Task: estimate the r²SCAN ΔSCF on r²SCAN+rVV10 geometries result for a surface O atom (bonded to Si, and to Al of the adsorbate; 0.4 Å below the adsorbate-free surface's top heavy atom; one of 3 alike) beside the adsorbed product of the step O-H* + (O)2AlCl* → (O)3Al* + HCl (earlier: AlCl3 monomer binds at O-H and loses Cl as HCl, then the grafted group loses Cl as HCl to another O-H) on amorphous SiO2 with 4.1 OH groups/nm² (θ = 0.69 nm⁻²) (remark: its lab check passed, but had no case like this; one small patch, and a learned potential made the glass; the surface is metastable, as it has a lower form; the product may have lower forms).
Answer: binding energy Eb of the oxygen 1s level with respect to the vacuum level of the surface without adsorbates (calibrated to one measured line) 537.43 eV, O 1s BE shift from the substrate signal -0.77 eV, initial-state contribution to the O 1s core-level shift relative to the substrate peak -0.82 eV and relaxation contribution to the O 1s chemical shift with respect to the substrate peak 0.05 eV